ordered Si0.5Sn0.5 (space group Fmmm, orthorhombic), neutral H_i, 32-atom cell by r²SCAN → largest shift of a host atom 0.913 Å
MgYbGe (space group Pnma, orthorhombic), neutral H_i, 24-atom cell by r²SCAN → largest shift of a host atom 0.181 Å
Sn12SrNa10 (space group I-43m, cubic), neutral H_i, 46-atom cell by r²SCAN → largest shift of a host atom 0.302 Å
Al2Ga3N2P3 (space group I-4m2, tetragonal), neutral Ga_i, 50-atom cell by r²SCAN → largest shift of a host atom 1.685 Å
ZnCuTi6 (space group P4/mmm, tetragonal), neutral N_i, 32-atom cell by r²SCAN → largest shift of a host atom 0.083 Å
Pb2UTeO8 (space group P21/c, monoclinic), neutral V_O (site 1 of 4), 24-atom cell by HSE06 → largest shift of a host atom 0.334 Å
Al2PdFe2B2 (space group Cmmm, orthorhombic), neutral V_B, 35-atom cell by PBEsol → largest shift of a host atom 0.135 Å
In3Ca (space group P63/mmc, hexagonal), neutral B_i, 24-atom cell by r²SCAN → largest shift of a host atom 0.194 Å
OsPbBaO6 (space group P312, trigonal), neutral O_i, 27-atom cell by PBEsol → largest shift of a host atom 0.773 Å
Al4AuPt3Y2 (space group P-4m2, tetragonal), neutral Au_i, 30-atom cell by r²SCAN → largest shift of a host atom 2.347 Å
LaSrSi4 (space group I-4m2, tetragonal), neutral Sr_i, 30-atom cell by r²SCAN → largest shift of a host atom 0.550 Å
UCaLiF8 (space group I-4, tetragonal), neutral V_F (3-fold site), 33-atom cell by PBEsol → largest shift of a host atom 0.849 Å
ordered Ag3In0.25Al0.75 (space group P4/mmm, tetragonal), neutral N_i, 32-atom cell by r²SCAN → largest shift of a host atom 0.386 Å
Sn5Ge6C (space group Cm, monoclinic), neutral C_i, 36-atom cell by r²SCAN → largest shift of a host atom 0.590 Å
RbGeF2Cl (space group P21/m, monoclinic), neutral V_Rb, 40-atom cell by r²SCAN (remark: doubtful) → largest shift of a host atom 0.665 Å
Al2AgLiS4 (space group I-4, tetragonal), neutral Al_i, 32-atom cell by r²SCAN → largest shift of a host atom 2.044 Å